orthorhombic CaZr2TeO8 [Cmmm], +3% biaxial strain parallel to (001) / PBEsol (remark: without LO-TO splitting) / top zone-centre optical mode: 714 1/cm
tetragonal KBa2SbO [P4/mmm] / mTASK / computed energy band gap: 1.63 eV
orthorhombic intermetallic Nb5Pb [Cmmm] / PBEsol / cell volume per atom: 18.4 Å³/atom
tetragonal Cs2Na2SeTe [P4mm] / LDA / cell volume per atom: 33.9 Å³/atom
orthorhombic LaYTe2N6 [Amm2] / r2SCAN / cell volume per atom: 15.3 Å³/atom
monoclinic TlAsF4 [C2] / WC / cell volume per atom: 18.4 Å³/atom
VHfNbC3 [P-3m1] / PET-OMAD-S (machine-learned potential) (remark: without LO-TO splitting) / top zone-centre optical mode: 694 1/cm
trigonal In2Al2AsSb3 [P3m1] / PBEsol / incompressibility: 51 GPa